According to transition-state theory on r²SCAN+rVV10 with rev-vdW-DF2's prefactor, a single boron adatom on bare TiN(111) ending in Ti (remark: this method missed its lab check on barriers; the program warned about an electronic state; the slab's magnetism may be an artefact) has a hopping rate per path in the easiest direction at 25 °C of 0.80 s⁻¹, a hopping rate per path in the easiest direction at 100 °C of 350 s⁻¹, a hopping rate per path in the easiest direction at 250 °C of 370000 s⁻¹ and a hopping rate per path in the easiest direction at 400 °C of 1.8e+07 s⁻¹.
At the transition-state theory on RPBE with r²SCAN+rVV10's prefactor level, a single adatom of W on Cu(111) with one quarter of its top-layer sites taken by Pd (remark: not checked against measurements; the added element's arrangement is assumed) shows a hopping rate per path in the easiest direction at 25 °C of 2.2e+10 s⁻¹ and a hopping rate per path in the easiest direction at 100 °C of 5e+10 s⁻¹.
At the transition-state theory on PBEsol with r²SCAN+rVV10's prefactor level, a single Rh adatom on Nb(110) (remark: the same calculation in r2SCAN+rVV10 missed its lab check on barriers) shows a hopping rate per path in the easiest direction at 25 °C of 3300 s⁻¹, a hopping rate per path in the easiest direction at 100 °C of 180000 s⁻¹, a hopping rate per path in the easiest direction at 250 °C of 1.7e+07 s⁻¹ and a hopping rate per path in the easiest direction at 400 °C of 2.1e+08 s⁻¹.
At the transition-state theory on RPBE with r²SCAN+rVV10's prefactor level, a single Co adatom on a coherently strained Nb bilayer on a substrate of Mo(110) (remark: not checked against measurements; functionals disagree on its spin; the added element's arrangement is assumed) shows a hopping rate per path in the easiest direction at 25 °C of 2.1e+06 s⁻¹, a hopping rate per path in the easiest direction at 100 °C of 3.1e+07 s⁻¹, a hopping rate per path in the easiest direction at 250 °C of 6.7e+08 s⁻¹ and a hopping rate per path in the easiest direction at 400 °C of 3.7e+09 s⁻¹.
At the transition-state theory on PBEsol level, a single S adatom on Hf(0001) (remark: the same calculation in r2SCAN+rVV10 missed its lab check on barriers) shows a hopping rate per path in the easiest direction at 25 °C of 9.4e+08 s⁻¹, a hopping rate per path in the easiest direction at 100 °C of 5e+09 s⁻¹, a hopping rate per path in the easiest direction at 250 °C of 3.3e+10 s⁻¹ and a hopping rate per path in the easiest direction at 400 °C of 9.5e+10 s⁻¹.
According to transition-state theory on r²SCAN+rVV10, a single Co adatom on Au(111) under 1.5% of biaxial compression (remark: not checked against measurements; only a scale, as the barrier is under 3 kT) has a hopping rate per path in the easiest direction at 100 °C of 1.5e+11 s⁻¹, a hopping rate per path in the easiest direction at 250 °C of 3.5e+11 s⁻¹ and a hopping rate per path in the easiest direction at 400 °C of 5.5e+11 s⁻¹.
At the transition-state theory on PBEsol with r²SCAN+rVV10's prefactor level, a single Na adatom on Si(111), with one Cl on each top Si atom (remark: the same calculation in r2SCAN+rVV10 missed its lab check on barriers; only a scale, as the barrier is under 3 kT) shows a hopping rate per path in the easiest direction at 400 °C of 3.2e+11 s⁻¹.
At the transition-state theory on r²SCAN+rVV10 with rev-vdW-DF2's prefactor level, an isolated In adatom on the bare RuAl(110) surface (remark: this method missed its lab check on barriers; the program warned about an electronic state; the slab's magnetism may be an artefact) shows a hopping rate per path in the easiest direction at 25 °C of 1.5e+06 s⁻¹, a hopping rate per path in the easiest direction at 100 °C of 2.9e+07 s⁻¹, a hopping rate per path in the easiest direction at 250 °C of 8.4e+08 s⁻¹ and a hopping rate per path in the easiest direction at 400 °C of 5.4e+09 s⁻¹.